Computed values

We ran r2SCAN+rVV10 on Na(H3PO4)(HSO4) (space group P21) and found that its second-order elastic constant C<sub>44</sub> is 19.2 GPa, its second-order elastic constant C<sub>55</sub> is 16.4 GPa, its second-order elastic constant C<sub>66</sub> is 27.4 GPa, its second-order elastic constant C<sub>15</sub> is 0.6 GPa, its second-order elastic constant C<sub>25</sub> is -9.4 GPa and its second-order elastic constant C<sub>35</sub> is 0.4 GPa.
We ran r2SCAN meta-GGA on SrY2Mg9 (space group R-3m) (remark: metallic, and in good metals electrons carry most of the heat) and found that its Pugh's ratio B/G is 1.47, its longitudinal speed of sound is 5.37 km/s, its transverse wave speed c<sub>T</sub> is 3.21 km/s, its mean acoustic wave velocity is 3.55 km/s, its θ<sub>D</sub> is 353 K and its minimum phonon thermal conductivity is 0.73 W/mK.
We ran r2SCAN meta-GGA on TiMnRu2 (space group P4/mmm) and found that its ⟨V<sub>Bader</sub>⟩(Ti) is 8.9 Å3, its ⟨V<sub>Bader</sub>⟩(Mn) is 10.7 Å3 and its ⟨V<sub>Bader</sub>⟩(Ru) is 18.3 Å3.
When Si1 Te3 Y1 (space group P-31m, no. 162) is calculated with r2SCAN+rVV10, the energy separation ΔE to the next valence band is 0.00 eV.
We ran r2SCAN+rVV10 on Na3 Pa1 Pu3 Se8 (space group R-3m, no. 166) and found that its electric field gradient (EFG) V<sub>zz</sub> at sodium nuclei is -0.074 ×10²¹ V/m², its (V<sub>xx</sub> − V<sub>yy</sub>)/V<sub>zz</sub> at the Na site is 0.46, its absolute value of eQV_zz/h at the sodium nucleus is 0.187 MHz and its position of the highest-frequency peak in the sodium NQR spectrum is 0.097 MHz.
When Mo1 N3 Na3 (space group Cc, no. 9) is calculated with r2SCAN meta-GGA, the second-order elastic constant C<sub>11</sub> is 87.0 GPa, the second-order elastic constant C<sub>12</sub> is 49.8 GPa, the second-order elastic constant C<sub>13</sub> is 34.9 GPa, the second-order elastic constant C<sub>22</sub> is 83.6 GPa, the second-order elastic constant C<sub>23</sub> is 30.3 GPa and the second-order elastic constant C<sub>33</sub> is 121 GPa.
When Bi1 Cr1 O4 (space group P2<sub>1</sub>/c, no. 14) is calculated with HSE06 hybrid DFT, the calculated lowest direct bandgap is 2.10 eV and the calculated band gap including spin-orbit coupling is 2.11 eV.
When Mn1 Ni1 Zr1 (space group Amm2, no. 38) is calculated with r2SCAN meta-GGA, the average partial charge on zirconium by Bader partitioning is 1.24 e, the average partial charge on manganese by Bader partitioning is -0.30 e and the average partial charge on nickel by Bader partitioning is -0.95 e.
When Cs3 Pu1 S6 Sc2 (space group C2/m, no. 12) is calculated with r2SCAN+rVV10, the cell volume per atom is 27.0 Å3/atom.
We ran r2SCAN+U on SrMnO3 (space group C2/m) and found that its ⟨V<sub>Bader</sub>⟩(Sr) is 16.6 Å3, its ⟨V<sub>Bader</sub>⟩(Mn) is 6.5 Å3 and its ⟨V<sub>Bader</sub>⟩(O) is 13.1 Å3.
We ran r2SCAN+rVV10 on Ba3Al2Sb4 (space group C2/m) and found that its ΔE<sub>f</sub> is -0.91 eV atom⁻¹.
We ran r2SCAN meta-GGA on In3 La1 Sr2 (space group Cmmm, no. 65) and found that its real part of the dielectric function at 633 nm is -9.1 and its ε<sub>2</sub> at 633 nm is 21.
We ran r2SCAN meta-GGA on Cu1 Pd2 Ti3 (space group Cmmm, no. 65) and found that its cell volume per atom is 15.0 Å3/atom.
When Ga1 Pd5 Pt6 (space group Immm, no. 71) is calculated with r2SCAN meta-GGA, the PDOS(E<sub>F</sub>) of palladium 4d orbitals per eV per atom of Pd is 1.19, the PDOS(E<sub>F</sub>) of platinum 5d orbitals per eV per atom of Pt is 1.31, the PDOS(E<sub>F</sub>) of gallium 4s orbitals per eV per atom of Ga is 0.064 and the PDOS(E<sub>F</sub>) of gallium 4p orbitals per eV per atom of Ga is 0.14.
We ran r2SCAN+rVV10 shifted to the HSE06 gap on C<sub>10</sub>H<sub>16</sub>Cl<sub>5</sub>Cu<sub>3</sub>N<sub>4</sub>Se<sub>2</sub> (space group C2/c, no. 15) and found that its refractive index in the long-wavelength limit is 2.18, its optical permittivity ε<sub>opt</sub> is 4.77, its birefringence Δn at long wavelengths is 0.743, its Δn(589 nm) is 0.886, its direct absorption edge (α = 1 μm⁻¹) is 1.71 eV and its calculated blueshift of the absorption onset from the bandgap is 0.03 eV.
We ran r2SCAN + spin-orbit coupling on (N2H5)4(P4O12) (space group P-1) and found that its r2SCAN gap with SOC is 5.76 eV.